Computed values

Within r²SCAN+rVV10, the cobalt aluminide (110)/barium oxide (110) (rock salt type) interface is found to have a spacing of 2.46 Å. the platinum(111)/zirconia(101) (tetragonal zirconia structure) interface was studied in r²SCAN+rVV10, where its spacing equals 2.04 Å. Within r²SCAN+rVV10, the gold(111)/zinc aluminate (001) (spinel type) interface is found to have a spacing of 2.56 Å. Ag(111) on Nb2O5(111) (B-type pentoxide structure) was studied in r²SCAN+rVV10, where its spacing equals 2.03 Å. the ruthenium(0001)/Zr-terminated calcium zirconate (010) (orthorhombic perovskite type) interface was studied in r²SCAN+rVV10, where its spacing equals 1.80 Å. Within r²SCAN+rVV10, AgMg(110) on HfO2(−111) (baddeleyite structure) is found to have a spacing of 1.83 Å. TiN(001) on BaO-ended BaZrO3(001) (cubic perovskite structure) was studied in r²SCAN+rVV10, where its spacing equals 2.45 Å. Ta(110) on TaN(110) (rock salt structure) was studied in r²SCAN+rVV10, where its spacing equals 1.61 Å. Within r²SCAN+rVV10, the chromium(110)/O-terminated PtCoO$_2$(0001) (delafossite type) interface is found to have a spacing of 1.73 Å. Within r²SCAN+rVV10, the rhodium(001)/zirconium silicate (100) (zircon type) interface is found to have a spacing of 1.90 Å. Co(0001) on Ca-ended CaZrO3(010) (orthorhombic perovskite structure) was studied in r²SCAN+rVV10, where its spacing equals 2.42 Å. the bismuth(0001)/zirconia(−111) (baddeleyite structure) interface was studied in r²SCAN+rVV10, where its spacing equals 2.29 Å. the titanium nitride (001)/zinc aluminate (001) (spinel type) interface was studied in r²SCAN+rVV10, where its spacing equals 2.08 Å. Au(111) on Sr-ended SrHfO3(010) (orthorhombic perovskite structure) was studied in r²SCAN+rVV10, where its spacing equals 2.76 Å. Within r²SCAN+rVV10, the thallium(0001)/lithium carbonate (001) (zabuyelite type) interface is found to have a spacing of 2.92 Å. Within r²SCAN+rVV10, Y(0001) on CoSi(110) (FeSi structure) is found to have a spacing of 1.77 Å. the chromium(110)/cobalt disilicide (110) (fluorite type) interface was studied in r²SCAN+rVV10, where its spacing equals 2.10 Å. Within r²SCAN+rVV10, Ag(001) on La-ended La2SiO5(010) (X1 oxyorthosilicate structure) is found to have a spacing of 2.43 Å. RuAl(110) on TaSi2(10−11) (C40 structure) was studied in r²SCAN+rVV10, where its spacing equals 1.74 Å. the ruthenium aluminide (110)/tantalum pentoxide (100) (B-type pentoxide type) interface was studied in r²SCAN+rVV10, where its spacing equals 1.69 Å. the AgMg(110)/Hf-terminated strontium hafnate (101) (orthorhombic perovskite type) interface was studied in r²SCAN+rVV10, where its spacing equals 2.12 Å. Within r²SCAN+rVV10, the silver(001)/hafnium oxide (001) (baddeleyite structure) interface is found to have a spacing of 2.03 Å. Within r²SCAN+rVV10, the tantalum(110)/BaO-terminated barium titanate (001) (cubic perovskite type) interface (remark: the interface didn't stay intact) is found to have a spacing of 2.24 Å. the CuZn(110)/lanthanum aluminate (10−10) (rhombohedral perovskite type) interface was studied in r²SCAN+rVV10, where its spacing equals 1.91 Å. Within r²SCAN+rVV10, the platinum(001)/beryllium aluminate (101) (olivine type) interface is found to have a spacing of 1.23 Å. the indium(101)/hafnium oxide (101) (tetragonal zirconia structure) interface was studied in r²SCAN+rVV10, where its spacing equals 2.48 Å. Within r²SCAN+rVV10, Ir(001) on La-ended La2SiO5(010) (X1 oxyorthosilicate structure) is found to have a spacing of 2.09 Å. NiAl(110) on HfO2(111) (baddeleyite structure) was studied in r²SCAN+rVV10, where its spacing equals 1.71 Å. Within r²SCAN+rVV10, the bismuth(0001)/boron arsenide (110) (zinc blende type) interface is found to have a spacing of 2.23 Å. NiAl(110) on MgF2(100) (rutile structure) was studied in r²SCAN+rVV10, where its spacing equals 2.19 Å. Within r²SCAN+rVV10, the palladium(111)/zinc gallate (001) (spinel type) interface is found to have a spacing of 1.73 Å. the lithium(110)/strontium fluoride (111) (fluorite type) interface was studied in r²SCAN+rVV10, where its spacing equals 2.26 Å.